First-principles data

K$_2$Tb$_2$ZrS$_6$ (C2/m, no. 12) | r2SCAN+rVV10 | m*$_h$,b: 0.55 mₑ | m$_h$* (∥ a): 0.60 mₑ | effective mass of holes along c*: 13 mₑ
NaIn3S5 (Pbam) | r²SCAN | m$_h$* along c: 2.1 mₑ | m$_h$* (∥ a): 2.4 mₑ | m*$_h$,b: 3.0 mₑ
InAsS$_3$ (Cmc2$_1$, no. 36) | r2SCAN+rVV10 | m$_h$* (∥ a): 0.35 mₑ | m$_h$* along c: 0.84 mₑ | m*$_h$,b: 14 mₑ
ordered Ba$_{1.5}$Sr$_{0.5}$Sn (Ibam, no. 72) | r²SCAN | m$_h$* (∥ a): 0.29 mₑ | m$_h$* along c: 0.32 mₑ | m*$_h$,b: 1.1 mₑ
ordered Sr$_{0.25}$Ca$_{0.75}$Br$_2$ (R$\bar{3}$m, no. 166) | r2SCAN+rVV10 | m* of holes parallel to the (001) plane: 2.2 mₑ | m$_h$* along c: 0.62 mₑ
RbLiPb2Cl6 (R3) | r2SCAN+rVV10 | m* of holes parallel to the (001) plane: 0.89 mₑ | m$_h$* along c: 0.84 mₑ
Ra$_3$Y$_2$Cu$_2$PtO$_{10}$ (C2/m, no. 12) | r²SCAN | m*$_h$,b: 3.4 mₑ | m* of holes at 17° from the a-axis: 3.9 mₑ | hole effective mass m$_h$* at 17° from the (001) normal: 16 mₑ
SrCo$_3$(CO$_3$)$_4$ (R3, no. 146) | r2SCAN+U | m* of holes parallel to the (001) plane: 3.4 mₑ | m$_h$* along c: 11 mₑ
Hg$_2$NiTeO$_6$ (R$\bar{3}$, no. 148) | r2SCAN+U | m* of holes parallel to the (001) plane: 1.8 mₑ | m$_h$* along c: 3.5 mₑ
BaSb2O4 (C2/m) | r2SCAN+rVV10 | m*$_h$,b: 0.60 mₑ | m* of holes at 8° from the a-axis: 4.8 mₑ | hole effective mass m$_h$* at 8° from the (001) normal: 21 mₑ
C$_{18}$H$_{36}$La$_2$O$_{18}$S$_6$ (P$\bar{1}$, no. 2) | r2SCAN+rVV10 | m$_h$* (11° from b): 4.0 mₑ | m$_h$* (19° from a*): 24 mₑ
Cs$_2$RbGaBi$_2$ (Ibam, no. 72) | r2SCAN+rVV10 | m$_h$* along c: 0.79 mₑ | m$_h$* (∥ a): 0.95 mₑ | m*$_h$,b: 1.7 mₑ
CsTc(O$_2$)$_2$NCl (P2$_1$2$_1$2$_1$, no. 19) | r²SCAN | m*$_h$,b: 33 mₑ | m$_h$* along c: 40 mₑ | m$_h$* (∥ a): 42 mₑ
Sr$_2$ZnSbAs (Cmc2$_1$, no. 36) | r2SCAN+rVV10 | m$_h$* (∥ a): 0.11 mₑ | m*$_h$,b: 0.56 mₑ | m$_h$* along c: 0.64 mₑ
K$_3$Ba$_2$NpS$_6$ (C2/m, no. 12) | r2SCAN+rVV10 | m$_h$* (∥ a): 3.8 mₑ
Cs$_3$PmV$_2$O$_8$ (P$\bar{3}$m1, no. 164) | r²SCAN | m* of holes parallel to the (001) plane: 7.1 mₑ | m$_h$* along c: 4.3 mₑ
gamma-SeO$_2$ | r2SCAN+rVV10 | m$_h$* along c: 3.7 mₑ | m*$_h$,b: 4.5 mₑ | m$_h$* (∥ a): 5.2 mₑ
RbLiCoO$_3$ (Cmcm, no. 63) | r2SCAN+U | m$_h$* along c: 6.9 mₑ | m$_h$* (∥ a): 7.9 mₑ | m*$_h$,b: 13 mₑ
Li2AgBrCl2 (Cmc21) | r²SCAN | m$_h$* along c: 0.82 mₑ
C$_4$H$_{12}$N$_2$S$_2$Zn (C2/c, no. 15) | r2SCAN+rVV10 | m*$_h$,b: 4.5 mₑ | hole effective mass m$_h$* at 2° from [001]: 5.2 mₑ | m$_h$* (2° from a*): 23 mₑ
Ag$_2$Cr$_2$SiS$_6$ (C2/m, no. 12) | r²SCAN | m*$_h$,b: 0.58 mₑ | m* of holes at 6° from the a-axis: 2.2 mₑ | hole effective mass m$_h$* at 6° from the (001) normal: 4.9 mₑ
GaAm$_3$O$_6$ (Cmc2$_1$, no. 36) | r²SCAN | m$_h$* (∥ a): 2.2 mₑ | m*$_h$,b: 4.0 mₑ | m$_h$* along c: 6.4 mₑ
NdGeBO$_5$ (P2$_1$/c, no. 14) | r²SCAN | m$_h$* (9° from a*): 4.0 mₑ | hole effective mass m$_h$* at 9° from [001]: 10 mₑ | m*$_h$,b: 24 mₑ
RbIrSe2 (P-3m1) | r2SCAN+rVV10 | m* of holes parallel to the (001) plane: 0.83 mₑ | m$_h$* along c: 1.5 mₑ
Na4PuO4 (C2/m) | r²SCAN | hole effective mass m$_h$* at 17° from the (001) normal: 7.4 mₑ
LaHBr$_2$ (P6$_3$/mmc, no. 194) | r2SCAN+rVV10 | m* of holes parallel to the (001) plane: 3.0 mₑ | m$_h$* along c: 2.4 mₑ
Ba$_3$In$_2$PuO$_9$ (P$\bar{3}$m1, no. 164) | r²SCAN | m* of holes parallel to the (001) plane: 11 mₑ
BaCo$_2$(P$_2$O$_7$)$_2$ (P$\bar{1}$, no. 2) | r2SCAN+U | effective hole mass at 24 degrees from the direction perpendicular to the a–c plane: 5.3 mₑ | hole effective mass along a direction 17° from [1$\bar{1}$1]: 8.7 mₑ | m* of holes at 17° from the a-axis: 17 mₑ
ordered TlI$_{0.25}$Cl$_{0.75}$ (Cmmm, no. 65) | r2SCAN+rVV10 | m$_h$* along c: 0.30 mₑ | m$_h$* (∥ a): 0.35 mₑ | m*$_h$,b: 0.80 mₑ
CmBr$_2$ (P6$_3$/mmc, no. 194) | r2SCAN+rVV10 | m* of holes parallel to the (001) plane: 0.45 mₑ
Na$_2$TlIrF$_8$ (Cmmm, no. 65) | r²SCAN | m$_h$* (∥ a): 26 mₑ
C$_{14}$H$_8$O$_2$N$_2$Br$_2$ (P$\bar{1}$, no. 2) | r2SCAN+rVV10 | hole effective mass along a direction 10° from [1$\bar{1}$0]: 0.79 mₑ | hole effective mass along a direction 15° from [110]: 1.2 mₑ | hole effective mass m$_h$* at 11° from the (001) normal: 5.7 mₑ